Formula & Space group & Case & Method & Remark & Result \\
\hline
Ca3Ag2Si & P4/mmm & - & r²SCAN & - & density 4.162 g/cm³; mean distance to the nearest neighbour 3.138 Å; lattice constant a 3.611 Å; lattice constant c 11.14 Å; mean distance from the Si site to its 8 nearest neighbours 3.098 Å \\
Cd$_{2}$Hg$_{4}$SeS$_{5}$ & Cm & - & MACE-MPA-0+D3(BJ) (machine-learned potential) & - & transverse speed of sound in a polycrystal 1.357 km/s; elastic Debye temperature 153.4 K \\
NaCaYF6 & P3 & - & HISS & - & calculated band gap 11.11 eV \\
Pd$_{4}$Au & Immm & - & PBEsol & - & elastic Debye temperature 254.4 K \\
HfRuCoSi & F$\bar{4}$3m & - & HSE06 & - & energy of formation -0.75 eV per atom \\
MgO$_{2}$ & Immm & - & r2SCAN+D3(BJ)+SOC & - & volume 9.4 Å³ per atom \\
LaTiAu$_{2}$Ga & I$\bar{4}$m2 & - & r²SCAN & - & resistivity times mean free path, ρλ (along c) 37.65 10⁻¹⁶ Ω m² \\
CdHgTe$_{2}$ & R3m & - & PBEsol & without LO-TO splitting & top optical phonon 143 cm⁻¹ \\
NaHSe & I4mm & - & HSEsol & - & calculated smallest direct gap 2.967 eV \\
Mg$_{3}$BN$_{3}$ & P4/mmm & under biaxial strain of +0.8% in the (001) plane & r²SCAN & - & strain normal to the (001) plane -0.278 % \\
Hf$_{2}$PtH$_{2}$ & I4/mmm & - & r2SCAN+SOC & - & density of states within about 0.2 eV of the Fermi level 0.615 states/eV per atom \\
Ga$_{7}$NAs$_{6}$ & R3 & - & r2SCAN+D3(BJ)-ATM & - & mean electron mass 0.05 electron masses \\
CaAg$_{2}$In & Fm$\bar{3}$m & keeping the YAg$_{2}$In lattice & r²SCAN & - & mean distance to the nearest neighbour 3.011 Å; mean distance from the Ca site to its 8 nearest neighbours 3.011 Å \\
wurtzite BP & - & under biaxial strain of +2.25% in the (11$\bar{2}$0) plane & PET-OMAD-S (machine-learned potential) & - & energy relative to the unstrained cell 14.44 meV/atom; mean in-plane stress, positive in tension 8.570 GPa \\
SnBi$_{4}$S$_{7}$ & P$\bar{3}$m1 & [11$\bar{2}$0] axis strained by +2.4%, remaining dimensions unchanged & HSE06 & - & calculated smallest direct gap 1.170 eV \\
Na$_{2}$V$_{2}$Br$_{5}$Cl & Amm2 & - & HSE06 & not the ground state & calculated band gap 2.74 eV \\
ScAuAg & I4mm & - & HSE12s & - & volume 18.6 Å³ per atom \\
La$_{2}$CrMoO$_{8}$ & C2 & - & PBEsol & - & density 5.777 g/cm³; mean distance to the nearest neighbour 1.889 Å; lattice constant a 7.216 Å; lattice constant b 11.61 Å; lattice constant c 5.092 Å; β of the conventional cell 131.7 ° \\
Na$_{6}$OTe$_{2}$ & P$\bar{3}$m1 & - & TASK & - & calculated smallest direct gap 3.696 eV \\
CaZn$_{3}$SeTe$_{3}$ & R3m & at a pressure of 2 GPa & r²SCAN & without LO-TO splitting & top optical phonon 247 cm⁻¹ \\
ZnInAsSe & R3m & under biaxial strain of +0.5% in the (0001) plane & HSE06 & - & strain normal to the (0001) plane -0.305 % \\
MgZrRhAl & F$\bar{4}$3m & - & mBJ & - & hole mass (harmonic mean over directions) 0.872 m_e \\
RuRh & P4/mmm & - & LDA & - & density of states within about 0.4 eV of the Fermi level 1.050 states/eV per atom \\
CsLiO$_{2}$Cl & Cm & - & PBEsol & - & energy of formation -1.22 eV per atom \\